{"formula": "Ba2ThAg2Se5", "sg": "C2/m", "case": "(010) surface, 6.5 Å film", "xc": "HISS", "calculated smallest direct gap [eV]": 1.974}
{"formula": "ordered GaSe0.75S0.25", "sg": "#26", "case": "2D form, 2L", "xc": "HISS+SOC", "calculated smallest direct gap [eV]": 2.879}
{"formula": "KAsF6", "sg": "C2/m", "case": "(001) surface, 4.2 Å film", "xc": "HSE06", "calculated smallest direct gap [eV]": 8.629}
{"formula": "Ag2AsBa2Sb", "sg": "#187", "case": "(11-20)-oriented surface, film 4.7 angstroms in thickness", "xc": "HSE06", "calculated smallest direct gap [eV]": 1.423}
{"formula": "RaO (radium oxide)", "sg": "#225", "case": "(110)-oriented surface, film 4.0 angstroms in thickness", "xc": "HSE06", "calculated smallest direct gap [eV]": 2.687}
{"formula": "BaCaPb", "sg": "#129", "case": "(100)-oriented surface, film 10.5 angstroms in thickness", "xc": "GW (G0W0@r²SCAN)", "calculated smallest direct gap [eV]": 0.725}
{"formula": "Cd2Hg2Se5Zn", "sg": "#119", "case": "(100)-oriented surface, film 8.5 angstroms in thickness", "xc": "r²SCAN+rVV10", "calculated smallest direct gap [eV]": 1.155}
{"formula": "CHf2N4", "sg": "#164", "xc": "HSE06", "calculated smallest direct gap [eV]": 3.837, "hole mass (harmonic mean over directions) [m_e]": 1.308}
{"formula": "As2BRb3", "sg": "#15", "case": "(110)-oriented surface, film 6.5 angstroms in thickness", "xc": "PBEsol+D3", "calculated smallest direct gap [eV]": 1.530}
{"formula": "CrH6Sc2", "sg": "#225", "xc": "HISS", "calculated smallest direct gap [eV]": 1.845}
{"formula": "IrPSb", "sg": "#14", "xc": "sX-LDA", "calculated smallest direct gap [eV]": 0.858}
{"formula": "BiInS2", "sg": "#12", "case": "(010)-oriented surface, film 7.4 angstroms in thickness", "xc": "HSE06", "calculated smallest direct gap [eV]": 0.605}
{"formula": "antimonselite (diantimony triselenide)", "case": "2D form, 2L", "xc": "HSE06@PBE", "calculated smallest direct gap [eV]": 1.381, "expt.": "bulk Sb2Se3 (orthorhombic, Pnma): smallest direct gap = 1.17 eV (298 K)"}
{"formula": "KHgSe", "sg": "C2/m", "case": "(001) surface, 21.7 Å film", "xc": "HSE06@PBE", "calculated smallest direct gap [eV]": 1.479}
{"formula": "PdSe4Sn", "sg": "#10", "case": "2D form, 2L", "xc": "HSE06+D3(BJ)", "calculated smallest direct gap [eV]": 1.176}
{"formula": "O4ScY", "sg": "#8", "case": "(010)-oriented surface, film 7.1 angstroms in thickness", "xc": "HISS", "calculated smallest direct gap [eV]": 4.837}
{"formula": "Cd2MgTe3", "sg": "#9", "case": "(010)-oriented surface, film 13.7 angstroms in thickness", "xc": "HSE06", "calculated smallest direct gap [eV]": 2.401}
{"formula": "rock-salt GaN", "sg": "Fm-3m", "xc": "HSE06", "calculated smallest direct gap [eV]": 4.099, "expt.": "GaN (P63mc): band gap = 3.4 eV (bulk)"}
{"formula": "Sn2SrTe3", "sg": "#71", "xc": "HSEsol", "calculated smallest direct gap [eV]": 1.065}
{"formula": "ordered MgBr0.5I1.5", "sg": "#6", "case": "2D form, thickness 1 layer", "xc": "HSE06+D3", "calculated smallest direct gap [eV]": 4.673, "hole mass (harmonic mean over directions) [m_e]": 0.480}
{"formula": "MoO6V2", "sg": "#136", "case": "(101)-oriented surface, film 8.1 angstroms in thickness", "xc": "HSE06", "calculated smallest direct gap [eV]": 0.434}
{"formula": "FeSSe", "sg": "#198", "xc": "HSE12", "calculated smallest direct gap [eV]": 2.938}
{"formula": "ordered AlP0.25As0.75", "sg": "#156", "case": "(11-20)-oriented surface, film 6.0 angstroms in thickness", "xc": "SCAN+rVV10", "calculated smallest direct gap [eV]": 1.410}
{"formula": "Pb3Se2Te", "sg": "P-3m1", "case": "(11-20) surface, 6.6 Å film", "xc": "HSE06", "calculated smallest direct gap [eV]": 0.473}